Computed values

formula, symmetry, system, theory, remark, result
monoclinic HfO2, P21/c, "Ba on Hf's site next to interstitial H, net spin 0 μB at charge +1 and 1 μB at charge 0", DD-r2SCAN, one charge is never the lowest (negative U), (+/0) level relative to the valence band maximum 1.79 eV; (+/0) level's depth below the conduction band minimum 4.79 eV
MgZnSe2, P-4m2, "Pt on Zn's site, an ordered alloy", HSE06, "spin-orbit coupling matters here, and is left out; less sure for a partly filled d or f shell; the host's gap may be too narrow", (+/0) level relative to the valence band maximum 0.68 eV; (+/0) level's depth below the conduction band minimum 2.26 eV; (0/-) level relative to the valence band maximum 1.79 eV; (0/-) level's depth below the conduction band minimum 1.15 eV; (-/2-) level relative to the valence band maximum 2.55 eV; (-/2-) level's depth below the conduction band minimum 0.39 eV
cubic Sc2O3, Ia-3, "La_Sc, at the 8a Wyckoff position with 6 O nearest neighbours, average distance 2.12 Å", HSE06, less sure for a partly filled d or f shell; the carriers may be the host's own; a charge may not be stable; the host's gap may be too narrow, (2+/0) level relative to the valence band maximum 0.68 eV; (2+/0) level's depth below the conduction band minimum 5.04 eV
interstitial H inside the layer in free-standing monolayer 1T-PtS2, -, -, dielectric-dependent range-separated hybrid r2SCAN, the same atoms are lower as another defect; such values missed their lab check, "(+/0) level relative to the valence band maximum 0.71 eV; (+/0) level's depth below the conduction band minimum 2.45 eV; Fermi-level position of the +1/0 charge-state transition, with the vacuum level as zero -6.56 eV; (0/-) level relative to the valence band maximum 1.95 eV; (0/-) level's depth below the conduction band minimum 1.21 eV; Fermi-level position of the 0/-1 charge-state transition, with the vacuum level as zero -5.32 eV"
zinc-blende InP, F-43m, "Pd on In's site, net spin 2 μB at charge +1 and 3 μB at charge 0", DD-r2SCAN, the same atoms are lower as another defect; the spin is unsure, (+/0) level relative to the valence band maximum 0.17 eV; (+/0) level's depth below the conduction band minimum 1.31 eV
diamond-cubic Ge, -, "nearest-neighbor As_Ge–P_Ge pair, M_tot = 1 μ_B at q = +1, M_tot = 0 μ_B at q = 0, metastable state at q = 0", HSE06, the pair isn't bound at some charges, (+/0) level relative to the valence band maximum 0.43 eV; (+/0) level's depth below the conduction band minimum 0.36 eV
antiferroelectric PbZrO3, -, Ag_i, r2SCAN with HSE06 band edges, a lower state may be missing; less sure for a partly filled d or f shell; the carriers may be the host's own; the host's gap is unsure, (3+/+) level relative to the valence band maximum 0.78 eV; (3+/+) level's depth below the conduction band minimum 3.07 eV; (+/-) level relative to the valence band maximum 3.31 eV; (+/-) level's depth below the conduction band minimum 0.55 eV
monoclinic As2Se3, P21/c, "Ge on Se's site, on the 4e site with 2 As neighbours at a mean 2.43 Å", DD-RSH-CAM, a charge may not be stable, (4+/2+) level relative to the valence band maximum 0.10 eV; (4+/2+) level's depth below the conduction band minimum 2.06 eV
alpha-Al2O3, -, "nearest-neighbor C_O–Cu_i pair, charge-state-specific ground-state geometry", r²SCAN, the spin is unsure; not checked against measurements, "(+/0) level relative to the valence band maximum 2.91 eV; linear pressure coefficient of ε(+1/0) − E_VBM 5 meV/GPa; d(E_C − E_T)/dp, +1/0 level 45 meV/GPa"
2H-AlN, -, "nearest-neighbor S_N–V_N pair, charge-state-specific ground-state geometry", HSE06, not checked against measurements, "(0/-) level relative to the valence band maximum 4.92 eV; linear pressure coefficient of ε(0/-1) − E_VBM 8 meV/GPa; d(E_C − E_T)/dp, 0/-1 level 36 meV/GPa"
ZrSiO4, I41/amd, "F on O's site next to La on Zr's site, in its lowest form at each charge", HSE06, not checked against measurements, "(+/0) level relative to the valence band maximum 0.26 eV; linear pressure coefficient of ε(+1/0) − E_VBM -6 meV/GPa; d(E_C − E_T)/dp, +1/0 level 34 meV/GPa"
4H-SiC, P63mc, "S on C's site next to a vacancy of Si, on the hexagonal site of C and the quasi-cubic site of Si, net spin 2 μB at charge 0 and 1 μB at charge -1", DD-r2SCAN, the spin is unsure, (0/-) level relative to the valence band maximum 2.02 eV; (0/-) level's depth below the conduction band minimum 1.49 eV
quartz-type GeO2, -, Ni_i, DD-RSH-CAM, a lower state may be missing; less sure for a partly filled d or f shell; a charge may not be stable; the host's gap may be too wide; this method missed its lab check, (0/-) level relative to the valence band maximum 8.37 eV; (0/-) level's depth below the conduction band minimum 0.01 eV
amorphous Y2Si2O7 with one added Ir atom, -, average of the lowest-energy sites of the cells, r²SCAN, not checked against measurements; a learned potential made the glass, (3+/2+) level relative to the valence band maximum 1.55 eV; (2+/+) level relative to the valence band maximum 1.81 eV; (+/-) level relative to the valence band maximum 2.98 eV
tetragonal ordered Ga0.5Al0.5Sb, P-4m2, "Ni_Al, ordered alloy", HSE06, "spin-orbit coupling matters here, and is left out; may be too deep; less sure for a partly filled d or f shell; this method missed its lab check", (0/-) level relative to the valence band maximum 0.19 eV; (0/-) level's depth below the conduction band minimum 0.90 eV
wurtzite GaN, -, "nearest-neighbor Al_Ga–Li_Ga pair, spin-polarized, total moment 2 μB at charge state 0 and 1 μB at charge state -1", r²SCAN, this method missed its lab check, (0/-) level relative to the valence band maximum 0.26 eV; (0/-) level's depth below the conduction band minimum 2.11 eV
HfZrO4, P-1, "Y on Hf's site, an ordered alloy", HSE06, the host's gap may be too narrow; not checked against measurements, (+/-) level relative to the valence band maximum 0.85 eV; (+/-) level's depth below the conduction band minimum 4.60 eV
amorphous In2O3 with one added Ni atom, -, average of the lowest-energy sites of the cells, DD-PBE0 on r2SCAN geometries, "not checked against measurements; a learned potential made the glass; charge or spin leaves the guest in some cells; an electronic state is unsure; this method may prefer other sites; a charge between them is left out, as it didn't stay on the guest", (2+/-) level relative to the valence band maximum 2.58 eV
cubic Y2O3, Ia-3, Ni_i, r2SCAN with HSE06 band edges, a lower state may be missing; less sure for a partly filled d or f shell; the carriers may be the host's own; a charge may not be stable; the host's gap may be too narrow, (3+/2+) level relative to the valence band maximum 0.61 eV; (3+/2+) level's depth below the conduction band minimum 5.04 eV; (0/-) level relative to the valence band maximum 5.25 eV; (0/-) level's depth below the conduction band minimum 0.41 eV
wurtzite ZnO, -, "nearest-neighbor Ag_Zn–Li_Zn pair, charge-state-specific ground-state geometry", DD-r2SCAN, not checked against measurements, "(0/-) level relative to the valence band maximum 1.08 eV; linear pressure coefficient of ε(0/-1) − E_VBM -9 meV/GPa; d(E_C − E_T)/dp, 0/-1 level 25 meV/GPa"
monoclinic Al7BN8, Cm, "Si_i, ordered alloy", r2SCAN with HSE06 band edges, a lower state may be missing; the guest may have taken a host atom's site; an unsure finite-size correction; the host's gap may be too narrow, (4+/2+) level relative to the valence band maximum 2.08 eV; (4+/2+) level's depth below the conduction band minimum 3.00 eV
amorphous Si3N4 with one added Pt atom, -, average of the lowest-energy sites of the cells, PBEsol on r2SCAN geometries, not checked against measurements; a learned potential made the glass; the guest binds to a flaw of the glass in some cells, (2+/0) level relative to the valence band maximum 0.54 eV
alpha-quartz SiO2, -, "nearest-neighbor Ga_Si–Ga_Si pair, charge-state-specific ground-state geometry", r²SCAN, not checked against measurements, "(0/-) level relative to the valence band maximum 0.44 eV; linear pressure coefficient of ε(0/-1) − E_VBM -17 meV/GPa; d(E_C − E_T)/dp, 0/-1 level 111 meV/GPa"
monoclinic Ga2O3, -, "nearest-neighbor In_Ga–Ga_i pair, charge-state-specific ground-state geometry", DD-r2SCAN, not checked against measurements, "(3+/+) level relative to the valence band maximum 4.41 eV; linear pressure coefficient of ε(+3/+1) − E_VBM 31 meV/GPa; d(E_C − E_T)/dp, +3/+1 level 14 meV/GPa"
rhombohedral LaAlO3, -, "Co_Al, M_tot = 2 μ_B at q = 0, M_tot = 3 μ_B at q = -1, metastable state at q = 0", r²SCAN, a lower electronic state was found; this method missed its lab check, (0/-) level relative to the valence band maximum 1.76 eV; (0/-) level's depth below the conduction band minimum 2.62 eV
Al4Sb3As, P-43m, "Si on Sb's site, an ordered alloy", DD-RSH-CAM, "spin-orbit coupling matters here, and is left out; may be too deep; this method missed its lab check", (0/-) level relative to the valence band maximum 0.25 eV; (0/-) level's depth below the conduction band minimum 1.22 eV
c-In2O3, -, "Ag_In, In sublattice position coordinated by 6 O atoms, mean separation 2.19 Å, total spin magnetization 1 μB (charge state +1), 0 μB (charge state 0), metastable state of the +1 defect", r²SCAN, this method missed its lab check, (+/0) level relative to the valence band maximum 0.41 eV; (+/0) level's depth below the conduction band minimum 1.26 eV
Al8SbAs7, F-43m, "interstitial Ru, an ordered alloy", G₀W₀@r2SCAN + r2SCAN relaxation energies, a lower state may be missing; less sure for a partly filled d or f shell; not converged with the cell's size; not checked against measurements, (2+/+) level relative to the valence band maximum 0.59 eV
tetragonal ordered AlSb0.5As0.5, P-4m2, "Ru_i, ordered alloy", r2SCAN+rVV10 with HSE06 band edges, "a lower state may be missing; spin-orbit coupling matters here, and is left out; less sure for a partly filled d or f shell; a charge may not be stable", (2+/+) level relative to the valence band maximum 0.29 eV; (2+/+) level's depth below the conduction band minimum 1.05 eV
1T-HfS2, P-3m1, Au_Hf, r2SCAN+rVV10 with HSE06 band edges, "spin-orbit coupling matters here, and is left out; a charge may not be stable; less sure for a partly filled d or f shell; a lower state may be missing", (-/3-) level relative to the valence band maximum 1.49 eV; (-/3-) level's depth below the conduction band minimum 0.36 eV
InAl3As4, P-43m, "Ta on Al's site, an ordered alloy", G₀W₀@r2SCAN + r2SCAN relaxation energies, "spin-orbit coupling matters here, and is left out; less sure for a partly filled d or f shell; not converged with the cell's size; not checked against measurements", (2+/+) level relative to the valence band maximum 0.64 eV
interstitial Ru inside the layer in free-standing monolayer 2H-WS2, -, -, r2SCAN+rVV10+SOC, the same atoms are lower as another defect; its charges may be different centres; such values missed their lab check, "(+/0) level relative to the valence band maximum 0.15 eV; (+/0) level's depth below the conduction band minimum 1.56 eV; Fermi-level position of the +1/0 charge-state transition, with the vacuum level as zero -5.57 eV; (0/-) level relative to the valence band maximum 2.03 eV; (0/-) level's depth below the conduction band minimum -0.32 eV; Fermi-level position of the 0/-1 charge-state transition, with the vacuum level as zero -3.69 eV"